{"formula": "MgLaPd2Ge2", "case": "(10-10) film, film thickness ~8 Å, plane indexed on the ordered lattice", "xc": "TM", "mean density of states in a window of roughly ±0.2 eV centred on E_F [states/eV per atom]": 0.573}
{"formula": "CaBi2S4", "sg": "R-3m, #166", "case": "sheet, layer count 1", "xc": "vdW-DF2", "E_form [eV/atom]": -1.01}
{"formula": "AgTaF6 (silver hexafluorotantalate)", "sg": "P42/mcm, #132", "xc": "HSE06 hybrid DFT", "calculated largest eigenvalue gap in the neighborhood of the Fermi level [eV]": 5.359, "calculated energy gap between occupied and unoccupied states [eV]": 5.359}
{"formula": "Ag2CdSiS2Se2", "sg": "Fmm2, #42", "xc": "optPBE-vdW", "direction-averaged hole mass m_h (harmonic mean) [m_0]": 0.696}
{"formula": "CdO (cadmium oxide)", "case": "(101) film, roughly 10 angstroms thick", "xc": "HISS", "calculated band gap E_g [eV]": 2.78}
{"formula": "Li2SiO3 (lithium metasilicate)", "sg": "Cmc21, #36", "case": "(110) face, 14.0 Å slab", "xc": "DFT (PBEsol)", "valence band maximum below the vacuum level [eV]": 5.84}
{"formula": "LaPt2Au2", "sg": "Immm, #71", "xc": "r2SCAN meta-GGA", "remark": "doubtful: the cell and its end members may not have kept one structure", "energy of mixing ΔE_mix (reference states: LaAu4 and LaPt4, both in space group I4/mmm) [meV per atom]": -37.82}
{"formula": "Ru5Rh", "sg": "R32", "case": "(10-10) surface, 6.7 Å film", "xc": "vdW-DF-C09", "calculated band gap E_g [eV]": 0.00}
{"formula": "La2OSe2", "sg": "Cmc21, #36", "xc": "HSE06 hybrid DFT", "average volume per atom [Å^3/atom]": 25.7}
{"formula": "CdHgOSe", "sg": "Pca21, #29", "xc": "DFT-LDA", "remark": "doubtful: it includes the strain energy of another functional's geometry", "E_form [eV/atom]": -0.56}
{"formula": "Pt3Ni", "sg": "I4/mmm", "case": "(100) surface, 5.7 Å film", "xc": "r2SCAN meta-GGA", "mean density of states in a window of roughly ±0.2 eV centred on E_F [states/eV per atom]": 1.144, "electron spin polarization in an energy window around E_F [%]": -36.83, "maximum spin magnetic moment on a single atom [Bohr magnetons]": 1.059}
{"formula": "(010)-oriented InGa3AlP5 surface", "sg": "Cm, #8", "case": "5.9 Å slab", "xc": "HSE06 hybrid DFT", "surface energy [J/m^2]": 0.88}
{"formula": "Cu2GeSe3", "sg": "P31m", "case": "Al substituting for Ge, 1 in 6", "xc": "PET-MAD-S 1.6 (machine-learned potential)", "energy of substitution [eV]": -2.22}
{"formula": "WFe2Al", "sg": "P4/mmm, #123", "case": "Ga_Al center, substituted fraction x = 1/8", "xc": "SevenNet-0 (machine-learned potential)", "energy of substitution [eV]": 0.57}
{"formula": "ordered In0.75Ga0.25As", "sg": "Pmm2, #25", "case": "Pb_In center (site 2 of 2), substituted fraction x = 1/12", "xc": "PBEsol+D3(BJ)", "remark": "doubtful: it includes the strain energy of another functional's geometry", "energy of substitution [eV]": 1.26}
{"formula": "KZnSb", "sg": "P-6m2, #187", "case": "In_Zn center, substituted fraction x = 1/8", "xc": "DFT (PBEsol)", "remark": "doubtful: the moment doesn't fit the electron count, so bands are partly filled on this k-mesh", "calculated energy gap between occupied and unoccupied states [eV]": 0.000}
{"formula": "(001)-oriented ordered Ga0.5Al0.5P surface", "sg": "P21/m, #11", "case": "12.9 Å slab", "xc": "r2SCAN+D4", "surface energy [J/m^2]": 0.53}
{"formula": "In7Sn5", "sg": "Pmm2, #25", "xc": "HSE06 hybrid DFT", "mean density of states in a window of roughly ±0.4 eV centred on E_F [states/eV per atom]": 0.408}
{"formula": "In3Ga2As4Sb", "sg": "Cm, #8", "xc": "DFT-LDA", "remark": "doubtful: the k-points may have missed a band edge, or a crossing of bands", "calculated energy gap between occupied and unoccupied states [eV]": 0.071}
{"formula": "HgZnC4N4S4", "sg": "P1, #1", "case": "As_S center, substituted fraction x = 1/8", "xc": "r2SCAN meta-GGA", "energy of substitution [eV]": 1.47}
{"formula": "SrY2O4 (strontium yttrium oxide)", "sg": "I41/amd, #141", "case": "Na_Sr center, substituted fraction x = 1/4", "xc": "r2SCAN meta-GGA", "a-axis length [Å]": 6.897, "lattice parameter c [Å]": 9.766, "doped-site bond distance d_avg, averaged over the 4 nearest neighbours [Å]": 2.401, "relative change in volume per atom [%]": -0.645}
{"formula": "Rb2VCl5Br", "sg": "I4mm", "case": "In substituting for V, 1 in 4", "xc": "DFT (PBEsol)", "mean density of states in a window of roughly ±0.4 eV centred on E_F [states/eV per atom]": 0.354, "electron spin polarization in an energy window around E_F [%]": 88.37, "total magnetization of the cell [Bohr magnetons]": 2, "maximum spin magnetic moment on a single atom [Bohr magnetons]": 0.707}
{"formula": "Pt3TeS4Se", "case": "P_S center (site 1 of 2) in a sheet, substituted fraction x = 1/16", "xc": "MS0", "remark": "doubtful", "WF [eV]": 5.05}
{"formula": "Pd9Au2Zn", "sg": "P4/mmm", "case": "Pt substituting for Pd (site 2 of 4), 1 in 36", "xc": "DFT (PBEsol)", "mean density of states in a window of roughly ±0.4 eV centred on E_F [states/eV per atom]": 1.057}